| compound | symmetry | system | method | remark | result |
|---|---|---|---|---|---|
| NbPdSi | Pnma, No. 62 | - | HSE12s | - | N(E) within ~0.4 eV of E_F 0.438 states/eV per atom |
| PtS6SnTi | R3, No. 146 | 2D sheet, 2 layers | HSEsol | doubtful: the cells may differ in a second way, such as a distortion that only some of them made, so their differences needn't come from the stated change | computed E_g^dir 1.913 eV |
| CoFe3Si4 | R3, No. 146 | neutral C interstitial, 32-atom cell | DFT-PBEsol | - | maximum change in position of a host atom 0.177 Å |
| Mo2V | Cmcm, No. 63 | - | DFT-PBEsol | - | ΔE_f -0.1 eV per atom |
| Al3Au3SSe5 | Cm, No. 8 | - | DFT (r2SCAN) | doubtful | average electron effective mass 0.32 m0 |
| TaWMo2C4 | P3m1 | (11-20) surface, 4.4 Å film | vdW-DF3-opt2 | - | work function φ 4.6 eV |
| molybdenum boron carbide (Mo2BC) | Cmcm, No. 63 | (001) surface plane, 9.1 Å film | r²SCAN+SOC | - | N(E) within ~0.2 eV of E_F 0.485 states/eV per atom |
| (0001)-oriented Cu2Sn3 surface | P6_3/mmc, No. 194 | 6.3 Å film | BEEF-vdW | - | work function φ 4.2 eV |
| La2Ir5B4 | Fmmm | neutral B vacancy, 33-atom cell | HSEsol | - | N(E) within ~0.4 eV of E_F 0.146 states/eV per atom |
| Ba2CuO3 | Immm, No. 71 | - | DFT (r2SCAN) | - | volume per atom 17 Å³/atom |
| Sc5Pd4Si6 | C2/m | - | mBEEF | - | N(E) within ~0.4 eV of E_F 0.294 states/eV per atom |
| CaAg2Ga | Pnma | (100) surface, 11.6 Å film | DFT-PBEsol | - | surface energy 1.0 J m-2 |
| potassium difluorodioxoiodate (KIO2F2) | Pca2_1, No. 29 | Ge replacing I, 1 in 4 | ωB97X | - | computed electronic gap between occupied and empty levels 6.681 eV; net spin magnetisation per cell 1 Bohr magnetons; largest local spin magnetic moment μ_spin 0.335 Bohr magnetons |
| Ba3LaRu2O9 | P63/mmc | neutral Ag interstitial, 30-atom cell, from the pure elements | PET-OMat-S (machine-learned potential) | - | defect formation energy 2.8 eV |
| GeSi7 | Pmn21 | neutral Si interstitial, 32-atom cell, Si-rich | DFT (r2SCAN) | - | defect formation energy 4.1 eV |
| PtAu11Sn12Sb12 | R3 | - | hybrid DFT (HSE06) | - | N(E) within ~0.4 eV of E_F 0.412 states/eV per atom |